Crystal, Space group, System, Theory, Remark, Result
Mo(110) + 0.9 F nm⁻² (terrace), -, "etch step *MoOF + *F → MoOF2(g) (the Mo is an adatom, and takes F from the terrace), 1.12 nm² cell", r2SCAN+rVV10, -, "interatomic Mo-F distance in the activated complex (bond made by the reaction) 2.43 Å; r‡(Mo-F), shorter of two cleaved bonds 2.65 Å; Mo-F interatomic distance at the saddle point, longer of two bonds the reaction breaks 3.27 Å; lower bound on the imaginary frequency of the transition state 167 1/cm"
gas-phase reaction HfCpCl3 + SiH(OSiH3)3 → Hf(Si(OSiH3)3)Cl3 + CpH, -, second reactant: a molecular model of a hydride; surface modeled: silica, transition-state theory with Eckart tunneling on PW6B95-D3(BJ)//ωB97X-D3(BJ), "not checked against measurements; another of the model's groups binds in the highest saddle, which may lie too low", "log10 rate constant (cm3 molecule-1 s-1, 100 °C, high-P limit) -47.8; log10 rate constant (cm3 molecule-1 s-1, 200 °C, high-P limit) -41.3; log10 rate constant (cm3 molecule-1 s-1, 300 °C, high-P limit) -37.0; log10 rate constant (cm3 molecule-1 s-1, 400 °C, high-P limit) -33.9"
amorphous SiBCN with 8% H (modelled as Si28B24N54C8H10), -, one He atom, PBE0-D3(BJ) on r2SCAN+rVV10 geometries, not checked against measurements; the glass is a bond-switching model, "median over 5 cells of the minimum solution energy (relative to the free gas, negative if bound) -0.05 eV"
gas-phase reaction Ti(C5Me5)Et3 → Ti(C5Me5)HEt2 + C2H4, -, -, transition-state theory on ωB97M-V//PBE0-D3(BJ), not checked against measurements, log10[k∞(200 °C)/s⁻¹] -2.1; log10[k∞(300 °C)/s⁻¹] 0.6; log10[k∞(400 °C)/s⁻¹] 2.4
a-InGaZnO (In:Ga:Zn = 5:1:3), -, "O atom (bonded to 2 In and 2 Zn; 2.47 Å from the defect) at interstitial H (charge +1; as a hydroxyl; nearest metals Zn at 2.3 Å, In at 2.6 Å, In at 2.7 Å, In at 2.7 Å and Zn at 3.0 Å)", DFT-r2SCAN, such values missed their lab check; a learned potential made the glass, ¹⁷O QCC (C_Q) 1.40 MHz; η_Q 0.65
low-density a-InGaZnO₄ (ρ = 5.24 g/cm³), -, "O atom (bonded to 1 In, 1 Ga and 1 Zn at 1.87 to 2.04 Å), defect-free, quenched sample 8", r2SCAN with semicore states, such values missed their lab check; a learned potential made the glass, ¹⁷O QCC (C_Q) 5.07 MHz
α-Al₂O₃, -, "Al-site Be (Be(Al)), charge +3, Be relaxed off the site", DFT-HSE06, -, smallest eigenvalue of the on-site force-constant matrix of Be 12.5 eV/Å²; intermediate principal on-site spring constant k_mid of beryllium 16.1 eV/Å²; maximum principal value of the onsite force-constant tensor Φ_ii of the beryllium atom 26.9 eV/Å²
beta-Si₃N₄, -, Si-site Au (Au(Si)), DFT-r2SCAN, the spin is unsure, "number of unpaired spins in charge state -2 1; number of unpaired spins in charge state -3 0.0; local magnetic moment on the Au atom in charge state -2, within its PAW sphere 0.38 Bohr magnetons"
"pseudomorphic Mg on bare TiN(111), ending in Ti", -, -, r2SCAN+rVV10, this method missed its lab check on wetting; the slab's magnetism may be an artefact, "wetting energy per atom for monolayer 1 (relative to unstrained bulk metal, negative if wetting is favorable) -0.62 eV; energy cost per atom of growing monolayer 2 from strain-free bulk metal -0.05 eV; energy cost per atom of growing monolayer 3 from strain-free bulk metal 0.01 eV; difference in surface energy between the 1 ML-covered and clean substrate, film atoms referenced to the bulk metal -1.30 J/m^2; E_b per atom at 1 ML vs. free atoms (positive = bound) 2.44 eV"
single gas-phase pair of neutral Ne and Pb atoms, -, "lowest electronic state found, relative to the separate atoms", scalar-relativistic Hartree-Fock, "not checked against measurements; lacks spin-orbit coupling, which matters here", interaction energy ΔE_int at 0.9 Å 170.5 eV; interaction energy ΔE_int at 1 Å 111.1 eV; interaction energy ΔE_int at 1.1 Å 71.21 eV; interaction energy ΔE_int at 1.2 Å 45.62 eV; interaction energy ΔE_int at 1.3 Å 29.40 eV; interaction energy ΔE_int at 1.4 Å 19.13 eV
gaseous HfCp2F2, -, name: bis(cyclopentadienyl)difluorohafnium, ωB97M-V//ωB97X-D3(BJ), -, cation relaxation energy (E_relaxed − E_neutral geometry) -0.31 eV
OH-terminated amorphous SiO₂ (4.1 OH nm⁻²), -, "reaction toluidine → C7H8N* + H* (by N-H scission, opening one of the surface's Si-O bonds; toluidine = p-toluidine), 1.45 nm² cell, gas at 10 Pa", transition-state theory on r2SCAN+rVV10, "this method missed its lab check on sticking probabilities; one patch of a glass that a learned potential made; the product can fall back, so it assumes a further step that takes 1 s; the slab has a lower form; with estimated vibrations", "log10 of the net rate per site in s⁻¹ at 150 °C, for this reaction in the absence of competing ones -11.5; log10 of the net rate per site in s⁻¹ at 250 °C, for this reaction in the absence of competing ones -12.2; log10 of the net rate per site in s⁻¹ at 350 °C, for this reaction in the absence of competing ones -12.7; log10 of the net rate per site in s⁻¹ at 450 °C, for this reaction in the absence of competing ones -13.0"
amorphous In-Zn mixed oxide with a molar In-to-Zn ratio of 1:3, -, "Zn atom (bonded to 4 O; to 5 O without the defect; 2.33 Å from the defect) at interstitial H (charge -1; as a hydroxyl; nearest metals Zn at 2.2 Å, Zn at 2.3 Å, Zn at 2.4 Å, Zn at 2.6 Å and In at 2.8 Å)", HSE06 on r2SCAN geometries, "such values missed their lab check; a learned potential made the glass; it may ionize in a larger cell; metals trap two of the electrons, and in HSE06 such forms are almost never as stable as charge +1", ⁶⁷Zn quadrupole coupling constant (C_Q) 15.3 MHz
wurtzite Al0.67Sc0.33N with In on 12.5% of the cation sites, -, "stress-free, one quasi-random Al26Sc16In6N48 cell, single domain", DFT-PBEsol, not checked against measurements, elastic stiffness coefficient c11 (Voigt notation) 275 GPa; elastic stiffness coefficient c12 (Voigt notation) 142 GPa; elastic stiffness coefficient c13 (Voigt notation) 126 GPa; elastic stiffness coefficient c33 (Voigt notation) 191 GPa; elastic stiffness coefficient c44 (Voigt notation) 85 GPa
NiAl, "Pm3̄m, #221", "freestanding 3.04-nm-thick (110)-oriented thin film, 15 atomic layers, with 8.6 H atoms/nm² adsorbed in an ordered layer on the top face, 300 K, current along [1-10]", RPBE on rescaled r2SCAN geometries, not checked against measurements, "G_ball/W 27.7 G₀/nm; Sharvin conductance per unit cross section G_Sh/A 0.695 ×10¹⁵ S/m²; ratio of ballistic conductance per cross-sectional area to that of the bulk 0.698; ratio of electrical conductivity to that of the bulk for a common constant relaxation time 0.557; G_bal/G_bal,clean along the same crystal direction 0.786"
argutite (GeO₂), -, "interstitial Ru atom (Ruᵢ), in the lowest form on its migration path", DFT-r2SCAN, a rival form or path lies close; not checked against measurements, "lowest of the three principal elastic dipole components, charge +2, Fermi level pinned to the VBM (positive = lattice dilation) 19.7 eV; second-largest principal value of the elastic dipole tensor P_ij at q = +2 with the Fermi level at the valence band edge (positive sign for expansion) 20.4 eV; most positive principal value of the elastic dipole tensor for charge state +2, Fermi level pinned at the VBM (positive for an expansive defect) 44.5 eV"
diamond cubic Si, Fd-3m, "vacancy of Si, charge +1, spin 1/2, about D2d symmetry, nucleus: Si with 4 Si at 2.35 to 2.39 Å, 3.9 Å from the atom with the most spin, mean of 8 alike", DFT-HSE06, the ground state is unsure; may not be the lowest state of this charge; not fully relaxed; not the lowest state that a search found; the isotropic part lacks core polarization, isotropic part of the ²⁹Si hyperfine tensor -9.13 MHz; anisotropic part b of the silicon-29 hyperfine interaction (where A∥ = a + 2b) -2.02 MHz
the gas-phase reaction BH2(vinyl) → BH + C2H4, -, -, r2SCAN-D4//PBE0-D3(BJ), not checked against measurements; the saddle lies below the separated products, Δ‡H at 298 K (one step) 218.6 kJ mol⁻¹
the gas-phase reaction SiMe(OMe)3 → SiHMe(OMe)2 + HCHO, -, -, PBE0-D3(BJ), -, imaginary frequency of the transition state (absolute value) 418 1/cm; transition-state C-H bond length (bond being broken) 1.439 Å; transition-state Si-O bond length (bond being broken) 2.252 Å; forming Si-H bond length in the transition state 1.607 Å
OH-terminated amorphous TiO₂ (4.1 OH nm⁻²), -, "MoO2Cl2 adsorbed on a full inhibitor layer of butanethiol (bound by BuSH + OH* → C4H9S* + H2O; 2.7 per nm²), less one molecule per cell,, 1.46 nm² cell", transition-state theory on r2SCAN+rVV10, not checked against measurements; one patch of a glass that a learned potential made; with estimated vibrations, "Arrhenius activation energy E_a,des for desorption of the intact molecule, T = 400 °C 1.51 eV; log10 of the pre-exponential factor for molecular desorption in s⁻¹ at 400 °C 17.9; log10 k_des (k_des in s⁻¹) for desorption of the intact molecule at 250 °C 3.3; log10 k_des (k_des in s⁻¹) for desorption of the intact molecule at 400 °C 6.6; log10 k_des (k_des in s⁻¹) for desorption of the intact molecule at 550 °C 8.6"
gas-phase dissociative electron attachment e⁻ + GeH2Et2 → GeHEt2 + H⁻, -, -, r2SCAN-D4//ωB97X-D3(BJ), not checked against measurements, 0 K thermochemical limit for the reaction 2.80 eV
gas-phase NH₂⁺ formation via e⁻ + Ti(NH₂)₃ → Ti(NH₂)₂ + NH₂⁺ + 2e⁻, -, -, ωB97M-V//ωB97X-D3(BJ), not checked against measurements, 0 K thermochemical limit for the reaction 15.18 eV
"zinc-blende SiC (3C, F-43m) containing 4.5×10²⁰ Te atoms/cm³ in place of 0.926% of the Si atoms", -, "periodic array of neutral dopants, at the undoped r2SCAN lattice, no spin-orbit coupling", TASK on r2SCAN geometries, not checked against measurements, ε_F − ε_c for the undoped host with a jellium background at matched electron concentration 0.502 eV
amorphous In-Zn mixed oxide with a molar In-to-Zn ratio of 5:1, -, "O atom (bonded to 3 In and 1 Zn; 3.09 Å from the defect) at an O vacancy holding two H (charge +2; as one H on metal and a hydroxyl; the missing O was bonded to 4 In and 1 Zn; nearest metals Zn at 2.0 Å, In at 2.3 Å, In at 2.6 Å, In at 2.7 Å and In at 2.8 Å)", HSE06 on r2SCAN geometries, such values missed their lab check; a learned potential made the glass, ¹⁷O QCC (C_Q) 2.92 MHz
adsorbed RuCl(CO) on Ru(0001), -, -, RPBE//rev-vdW-DF2, the same calculation in rev-vdW-DF2 missed its lab check, "energy of formation from Ru(s), CH₄(g), H₂O(g), HCl(g) and H₂(g) 1.13 eV"
a shorted capacitor of tetragonal (P4mm) KNbO3 (001) between Au(001) electrodes, -, "17 cation planes thick, ending in NbO2, fcc Au strained to fit the film, abrupt single-domain model", r2SCAN+rVV10, "not checked against measurements; carriers spilled into the film in r2SCAN+rVV10, so barriers and fields reflect a pinned band edge, not the interface", "out-of-plane polarization of the mid-film structure, evaluated at zero field 20.7 μC cm⁻²"
gas-phase reaction [AlCl2(NMe2)]2 → 2 AlCl2(NMe2), -, -, a collision-limit estimate on r2SCAN-D4//PBE0-D3(BJ), not checked against measurements, log10 of the upper limit to the high-pressure-limit rate constant (s⁻¹) at 200 °C -9.2; log10 of the upper limit to the high-pressure-limit rate constant (s⁻¹) at 300 °C -4.1; log10 of the upper limit to the high-pressure-limit rate constant (s⁻¹) at 400 °C -0.5
BPSG dielectric containing three boron and two phosphorus atoms per 14 silicon atoms (represented by Si₂₈B₆P₄O₇₅), -, "reaction B-O + NH3 → B-NH2 + H-O of one molecule with one B-O bond, at one 1.38 Å bond picked for a low transition state, with the attacked B bonded to 3 O, and the leaving O to 1 B and 1 P at an angle of 140° to the bond", rev-vdW-DF2 on r2SCAN+rVV10 geometries, "barely checked against measurements; the glass is a bond-switching model; other bonds change too; probably about 0.2 eV too low, to judge by coupled cluster on molecules", transition-state energy relative to the gas-phase molecule and pristine glass 0.10 eV; barrier to reaction from the molecule's energetically most favourable state beside the bond 1.03 eV
gas-phase dissociative electron attachment e⁻ + Zr(NMe2)(OH) → Zr(OH)⁻ + NMe2, -, -, CCSD(T)//ωB97X-D3(BJ), not checked against measurements; a ground state's spin is unsure, 0 K thermochemical limit for the reaction 3.30 eV
c-Ge (Fd-3m) at a substitutional Si doping level of 6.8×10²⁰ cm⁻³ (atomic fraction 1.56%), -, "periodic array of neutral dopants, at the undoped r2SCAN lattice, no spin-orbit coupling, conduction band edge taken at L", TASK on r2SCAN geometries, not checked against measurements, energy shift on doping of the lowest component of the split conduction band minimum -0.015 eV; spectral weight of the lowest sublevel of the split CBM 75 %; dopant-induced shift of the second-lowest CBM sublevel 0.067 eV; unfolding weight of the second CBM sublevel in order of increasing energy 23 %
Al(CH3)BrCl adsorbed on Al-terminated Al3Ti(110), -, -, r2SCAN+rVV10//rev-vdW-DF2, the same calculation in rev-vdW-DF2 missed its lab check, "chemisorption or physisorption energy (negative if bound) -1.92 eV; energy of formation from Al(s), HBr(g), CH₄(g), HCl(g) and H₂(g) -3.46 eV"
adsorbed HCl on Ir(111), -, -, RPBE//rev-vdW-DF2, the same calculation in rev-vdW-DF2 missed its lab check, chemisorption or physisorption energy (negative if bound) 0.22 eV